| crystal | system | functional | remark | initial-state oxygen 1s core-electron binding energy minus its mean value in the film without defects [eV] | initial-state O 1s core-level binding energy shift relative to the same atom in the defect-free structure [eV] |
|---|---|---|---|---|---|
| reduced-density amorphous InGaZnO$_{4}$ (ρ = 5.24 g cm⁻³) | O atom (bonded to 1 In, 1 Ga and 1 Zn; to 2 In, 1 Ga and 1 Zn without the defect; 3.72 Å from the defect) at an O vacancy holding one H (charge +1; as H on metal; the missing O was bonded to 2 In and 1 Ga; nearest metals Ga at 1.8 Å, In at 2.3 Å, In at 2.4 Å, Ga at 3.3 Å and In at 3.4 Å) | DFT-r2SCAN | not checked against measurements; a learned potential made the glass; without the cell's charged background, about 0.2 eV higher per unit of positive charge; with the core hole its sign may differ | 0.48 | -0.04 |